indium zinc oxide (amorphous, 1 In per 2 Zn), In atom (bonded to 5 O; 2.92 Å from the defect) at interstitial H (charge +1; as a hydroxyl; nearest metals Zn at 2.5 Å, Zn at 2.5 Å, In at 2.7 Å, In at 2.9 Å and Zn at 3.1 Å) by DFT-r2SCAN (remark: such values missed their lab check, which had only other elements; a learned potential made the glass; includes a lasting rearrangement of the glass; the sign means little, as η is near 1) → ¹¹⁵In quadrupole coupling C_Q (eQV_zz/h) 83 MHz, EFG asymmetry parameter η 0.96
W-terminated WC-type WC(0001) / bcc Mo(110) junction, listed from the bottom up, matched at 14:15 surface cells, strained by up to 1.1%, close-packed rows parallel by DFT-PBEsol (remark: the same calculation in r2SCAN missed its lab check; an idealized interface) → W_adh for WC (bottom)/Mo (top) 5.71 J m⁻²
fluorinated m-HfO2(-111) with 18.3 F/nm², reaction Hf(C2H5)* + 3 F* → Hf vacancy + HfF3(C2H5)(g) at a top Hf atom (originally bonded to already come out onto the surface, 6.3 Å from its site, and has 6 F), in a rebuilt form of the surface, 1.31 nm² cell by RPBE//r²SCAN+rVV10 (remark: not checked against measurements; the surface has many rebuilt forms, and lower ones may exist; the surface is metastable, as it has a lower form) → E_des of the etch product 0.85 eV
gaseous TiCp(NMe2)⁻, quartet, anion of: (cyclopentadienyl)(dimethylamido)titanium by ωB97X-D3(BJ) (remark: a ground state's spin is unsure; more diffuse functions might bind the anion more) → ZPE correction 4.414 eV
beta-Si3N4, Sb-on-N substitution, on the N site with 3 Si neighbours at a mean 1.74 Å, net spin 1 μB at charge -3 and 0 μB at charge -4 by DFT-HSE06 (remark: it has rearranged away from the named sites; one charge is never the lowest (negative U); an unsure charge correction) → (-3/-4) charge transition level above the VBM 5.05 eV, (-3/-4) charge transition level below the CBM 0.72 eV
gas-phase reaction BCl2(NHiPr) → BHCl2 + HN=CMe2 by PBE0-D3(BJ) → magnitude of the imaginary vibrational frequency at the first-order saddle point 366 cm⁻¹, breaking C-H bond length in the transition state 1.821 Å, breaking B-N bond length in the transition state 1.594 Å, internuclear distance of the partially formed B-H bond in the activated complex 1.254 Å
H-covered 4H-SiC(0001) with bilayer steps, apart from the reacting sites, reaction BH3(g) → BH2* + H* (dissociative adsorption; BH2 goes to the C atom and H to the Si atom) at an atom of a step's edge and a top atom bonded to it (bare C and bare Si), 2.62 nm² cell by RPBE//r²SCAN+rVV10 (remark: not checked against measurements) → reaction energy from separated reactants to product -2.51 eV
gaseous BMeCl, name: chloro(methyl)boron by PBE0-D3(BJ)//ωB97X-D3(BJ) (remark: not checked against measurements) → ionisation energy (vertical) 8.13 eV, EA (vertical) 0.08 eV, adiabatic electron affinity (AEA) 0.44 eV, vertical detachment energy of the anion 0.99 eV
anatase TiO2 [I41/amd], Pt on Ti's site by r²SCAN with HSE06 band edges → lowest thermodynamically stable charge state -2 e
single hydrogen atom at an oxygen vacancy site in amorphous In-Ga-Zn oxide, cation ratio In:Ga:Zn = 2:1:2, charge -1, with H bonded to Zn at 1.54 Å, and 2.96 Å from the nearest O by DFT-r2SCAN (remark: a learned potential made the glass; this method's wavenumbers just missed their lab check) → highest-frequency H vibrational mode (harmonic) 1822 cm⁻¹, Q_B(H) -0.35 e
Si-F acid hydrolysis of SiH2(SiH3)-F with H3O⁺ (halogen-etched Si cluster model, aqueous), 3 further explicit waters, etchant at 1 mol/L, associative path by ωB97M-V/SMD//B3LYP-D4 (remark: this method missed its lab check; probably too high, as the hydronium must stay beside the bond) → electronic part (gas phase) of the Gibbs activation barrier at 25 °C 26.3 kJ mol⁻¹, continuum solvation correction ΔΔG_solv to the free-energy barrier at 25 °C -1.5 kJ mol⁻¹, ΔZPE‡ at 25 °C 0.4 kJ mol⁻¹, thermal contribution to the activation enthalpy (excluding zero-point energy) at 25 °C 0.0 kJ mol⁻¹, activation entropy term −TΔS‡ at 25 °C 47.2 kJ mol⁻¹
gas-phase reaction Si(CH3)3(OCH3) + cyclo[OSiH2OSiH2OSiH2OSiH2] → Si(CH3)3(OSiH2OSiH2OSiH2OSiH2OCH3), second reactant: a molecular model of a siloxane ring of four Si; surface modeled: silica by r²SCAN-D4//ωB97X-D3(BJ) (remark: not checked against measurements) → enthalpic barrier at 298 K from infinitely separated reactants along the singlet reaction path 100.4 kJ mol⁻¹
amorphous Al2O3 with 7.2 OH per nm², inhibitor layer of phenol (bound by phenol + OH* → C6H5O* + H2O), 1.11 nm² cell, 0.9 molecules per nm² by r²SCAN+rVV10 (remark: one patch of a glass that a learned potential made; the slab has a lower form) → average length of the O–Al bonds anchoring the molecules to the surface 1.75 Å, mean Bader (QTAIM) charge of a molecule's largest adsorbed fragment -0.87 e, μ_cell(inhibited) − μ_cell(uninhibited), positive for the positive end outward -0.15 e Å
(2×1)-O/W(110) with 1/2 ML of O at 3-fold sites, H2 adsorbed, 1.13 nm² cell by r²SCAN+rVV10 → Δμ_z of the cell on adsorption, with z along the outward normal and positive meaning positive end outward 0.01 e Å, adsorbate-induced work function shift -0.02 eV, shift in the adsorption energy due to zero-point vibrations 0.03 eV, harmonic adsorption entropy at 250 °C and 1 bar -47 J/(mol K)
indium zinc oxide (amorphous, 5 In per 1 Zn), In atom (neighbours O at 2.11, 2.21, 2.22, 2.23 and 2.30 Å; H at 1.87 Å; nearest metal Zn at 3.08 Å; 1.87 Å from the defect) at interstitial H (charge -1; as H on metal; nearest metals In at 1.9 Å, In at 1.9 Å, Zn at 2.8 Å, Zn at 2.9 Å and In at 3.1 Å) by HSE06 on r²SCAN geometries (remark: such values missed their lab check, which had only other elements; a learned potential made the glass; usually not the lowest form at this charge; includes a lasting rearrangement of the glass) → ¹¹⁵In quadrupole coupling C_Q (eQV_zz/h) -184 MHz, EFG asymmetry parameter η 0.40
intermediate in the aqueous oxidation of the Si-C bond of SiF3-CH3 (a cluster model of a low-k organosilicate) by peracetic acid, 3 further explicit waters, etchant at 1 mol/L, multistep oxidation; at this point: adduct by B3LYP-D4/C-PCM → d(Si–C) for the bond to the leaving group 1.884 Å
MFM capacitor at 0 V (ferroelectric: tetragonal P4mm PbTiO3 (001), both electrodes: Ag (001)), 17 cation planes thick, ending in PbO, fcc Ag strained to fit the film, abrupt single-domain model, planes counted from the interface that the polarization points away from by r²SCAN+rVV10 (remark: not checked against measurements; the electrode is strained by up to 5.0%) → out-of-plane polar cation–anion displacement in cation layer 13 0.28 Å, out-of-plane polar cation–anion displacement in cation layer 14 0.23 Å, out-of-plane polar cation–anion displacement in cation layer 15 0.28 Å, out-of-plane polar cation–anion displacement in cation layer 16 0.23 Å, out-of-plane polar cation–anion displacement in cation layer 17 0.27 Å
fcc Cu Σ5 (310)[001] symmetric tilt grain boundary with N segregant, interstitial, 1.24 solute atoms per nm² by r²SCAN + Landauer transport (remark: this method missed its lab check on pure metals' clean boundaries; may not be converged) → segregation-induced change in GB specific resistance 0.195 fΩ m², area-normalized resistance 0.348 fΩ m², mean electron reflection probability 28.5 %, Landauer conductance per unit area 0.8192 ×10¹⁵ S/m²
MgAl2O4 spinel [Fd-3m], B on Al's site by DD-RSH-CAM (remark: the carriers may be the host's own; a charge may not be stable; the host's gap may be too wide) → (+4/+3) charge transition level above the VBM 0.74 eV, (+4/+3) charge transition level below the CBM 8.50 eV
step with initial state cyclo[C(CH)CCHCHCH]* and final state CHCCHCHCHC* on Pt (111) by rev-vdW-DF2 (remark: not checked against measurements) → reaction energy for separately adsorbed reactants and products -0.51 eV
HBr on fluorinated bixbyite Y2O3(111) (3.1 bridging F/nm²), coverage 0.52 per nm², intact by ωB97M-V//r²SCAN+rVV10 (remark: not checked against measurements; at best metastable, as a reacted form is lower in r2SCAN+rVV10) → electronic adsorption energy ΔE_ads, exothermic negative -0.45 eV
the reaction Ru(dmbd)(CO)3(g) + 3 [AlH(CH3)2]2(g) → RuAl6(s) + dmbd(g) + 3 CO(g) + 6 CH3(g) + 6 CH4(g), dmbd: 2,3-dimethylbutadiene by r²SCAN+rVV10//rev-vdW-DF2 (remark: this method missed its lab check, putting depositions too far uphill) → electronic reaction energy ΔE_r 8.27 eV, free energy change of the reaction at 200 °C, 1 bar of each gas 0.59 eV, free energy change of the reaction at 300 °C, 1 bar of each gas -0.92 eV, free energy change of the reaction at 400 °C, 1 bar of each gas -2.40 eV
heavily germanium-doped 3C-SiC (F-43m, doping concentration 1.8×10²¹ cm⁻³, 3.7% Si-site substitution), periodic array of neutral dopants, at the undoped r2SCAN lattice, no spin-orbit coupling by HSE06 on r²SCAN geometries (remark: not checked against measurements) → VBM energy of the doped crystal relative to the pristine VBM, after alignment at the host cores 0.016 eV, spectral weight retained by the valence band edge 98 %, Ge character of the VBM 1.8 %, ΔE_C on doping (host-core aligned) 0.022 eV, spectral weight P_Km(k) of the conduction band edge state 99 %, fraction of the conduction band edge state on germanium 2.8 %
RuF3⁻ formation by electron attachment to gas-phase RuF4 with loss of a neutral fluorine atom by ωB97M-V//ωB97X-D3(BJ) (remark: not checked against measurements) → thermochemical onset at 0 K 0.29 eV
Ta [Im-3m], F migration by the interstitial mechanism, at the highest saddle for diffusion in three dimensions, F next to 4 Ta by DFT-r2SCAN → energy ħω of the lower of the two F modes transverse to the diffusion path (frozen lattice) 53 meV, upper local-mode energy ħω_⊥ of fluorine transverse to the path (frozen host) 53 meV
amorphous In-Ga-Zn oxide (In:Ga:Zn = 4:1:1), O atom (bonded to 3 In at 2.10 to 2.15 Å), defect-free, quenched sample 1 by DFT-r2SCAN (remark: such values missed their lab check; a learned potential made the glass) → ¹⁷O NMR quadrupolar coupling parameter C_Q 5.61 MHz, EFG asymmetry parameter η 0.32
cleavage of the Si-N bond in Si(OH)3-NHSi(OH)3 (a Si3N4 model cluster) by aqueous F⁻, 3 further explicit waters, etchant at 1 mol/L, associative path by ωB97M-V/SMD//B3LYP-D4 (remark: this method missed its lab check) → free energy of the pre-reaction complex with respect to the isolated reactants at 25 °C 7.5 kJ mol⁻¹, Gibbs energy of activation Δ‡G for TS1 measured from the isolated reactants (formation of the Si-F bond, 25 °C) 32.3 kJ mol⁻¹, relative Gibbs energy of intermediate 1 (adduct, 25 °C, separated reactants = 0) 19.5 kJ mol⁻¹, ΔG of TS2 vs. separated reactants (H transfer, 25 °C) 52.1 kJ mol⁻¹, Gibbs free energy of the second intermediate (adduct) relative to the separated reactants at 25 °C 11.4 kJ mol⁻¹, free energy of the third transition state (Si-N bond breaking with hydrogen transfer) with respect to the isolated reactants at 25 °C 27.5 kJ mol⁻¹
Al [Fm-3m, no. 225], in compression along [100], other stresses relaxed by DFT-r2SCAN → transverse strain ε_⊥ orthogonal to [010] and the load under an applied compressive strain of 11.2% 5.0 %, transverse strain ε_⊥ orthogonal to [010] and the load under an applied compressive strain of 12% 5.6 %, transverse strain ε_⊥ orthogonal to [010] and the load under an applied compressive strain of 12.5% 5.9 %, transverse strain ε_⊥ orthogonal to [010] and the load under an applied compressive strain of 13% 6.4 %, transverse strain ε_⊥ orthogonal to [010] and the load under an applied compressive strain of 14% 7.2 %
C2H4 adsorbed on bare rutile SnO2(110), coverage 0.78 per nm², intact by RPBE-D3//r²SCAN+rVV10 (remark: depends on the slab's thickness) → electronic adsorption energy ΔE_ads, exothermic negative -1.21 eV
amorphous InGaZnO4 with 6.9 OH per nm², N atom (in C11H24N3Zr; bonded to 2 C and Zr) of reacted ZrCp(NMe2)3 (turned into C11H24N3Zr (with H from the slab, on Ga and O)), coverage 0.86 per nm² by HSE06 ΔSCF on r²SCAN+rVV10 geometries (remark: not checked against measurements; one small patch, and a learned potential made the glass; the surface is metastable, as it has a lower form; other products may be lower) → N 1s BE shift vs. N bonded to 2 C and Zr in ZrCp(NMe2)3(g) 0.55 eV
indium gallium oxide (amorphous, 3 In per 1 Ga), In atom (bonded to 5 O; 3.42 Å from the defect) at an O vacancy holding one H (charge +1; as H on metal; the missing O was bonded to 4 In; nearest metals In at 2.0 Å, In at 2.4 Å, In at 2.5 Å, In at 2.6 Å and In at 3.2 Å) by LAK on r²SCAN geometries (remark: such values missed their lab check, which had only other elements; a learned potential made the glass) → ¹¹⁵In quadrupole coupling C_Q (eQV_zz/h) 278 MHz
LuNi4B [P6/mmm, no. 191] by PBEsol + Boltzmann transport (remark: the same calculation in r2SCAN missed its lab check) → electron-phonon resistivity at 373 K along [100] 34.3 μΩ cm, c-axis phonon-limited resistivity at 373 K 12.9 μΩ cm, average electrical resistivity over crystal directions at 373 K, phonon scattering only 22.1 μΩ cm